Simulation summary

When Ni migration by the interstitial mechanism in ZrSi2 [Cmcm] (axes c < a < b) is calculated with RPBE on r2SCAN geometries (remark: not checked against measurements), the in-plane migration barrier, (010) plane is 2.88 eV, the upper bound on the 3D migration barrier is 4.24 eV and the solution energy at the highest saddle point, relative to bulk Ni is 1.94 eV.
When interstitial-mechanism diffusion of N along the Σ3 (112)/[1-10] symmetric tilt grain boundary of RhAl (CsCl type) is calculated with RPBE (remark: not checked against measurements), the activation energy for migration along [1-10] is 1.34 eV, the activation energy for migration along [11-1] is 1.67 eV, the lowest-direction migration energy relative to bulk is 1.18 eV and the migration barrier in the easiest direction minus the bulk's, plus the segregation energy is -0.65 eV.